Calculated properties

Task: estimate the r2SCAN+rVV10 result for a substrate-free Hf0.5Zr0.5O2 film with a thickness of 2 cation layers, cut parallel to the (001) plane of the polar Pca21 crystal (polar axis along c, alternating Hf and Zr planes, 2 H2O adsorbed on each surface and 1 H⁺ transferred from the positive to the negative surface per 26 Å² cell) (remark: not checked against measurements).
Answer: surface energy σ (mean of both faces, relative to the crystal and free H2O at 0 K) -0.18 J m-2, energy measured from the monoclinic (P21/c) bulk and a reservoir of free H2O at 0 K -109.9 meV per cation and E(parent bulk) − E(monoclinic P21/c bulk) 39.3 meV per cation

Q: What does r2SCAN on r2SCAN+rVV10 geometries give for a free-standing (110) film of 6 cation layers cut from tetragonal (P42/nmc) ZrO2 (indexed on a 3.6 × 3.6 × 5.2 Å cell, with 3 H2O taken up on each face per 26 Å² cell) (remark: the same calculation in r2SCAN+rVV10 missed its lab check)?
A: The surface energy σ (mean of both faces, relative to the crystal and free H2O at 0 K) is -0.57 J m-2 and the ΔE_ads per H2O vs. the bare slab (exothermic if negative) is -1.348 eV.

Q: What does one-shot HSE06 on r2SCAN+rVV10 orbitals and geometries give for a free-standing (010) film of 4 cation layers cut from polar orthorhombic (Pca21) HfO2 (polar axis c, with 2 × (O replaced by 2 F) on each face per 26 Å² cell) (remark: not checked against measurements; it may have no barrier to the lower form; only metastable)?
A: The surface energy σ (mean of both faces, relative to the crystal and free HF and H2O at 0 K) is -0.84 J m-2, the energy with respect to the bulk monoclinic (P21/c) phase and isolated HF and H2O molecules at 0 K is -272.9 meV per cation, the formation energy of the F-substituted slab from the clean slab and HF with loss of H2O, per O replaced by 2 F (negative if favourable) is -2.265 eV and the IE shift vs. bare film (from bulk Ev, avg. of both faces) is 1.09 eV.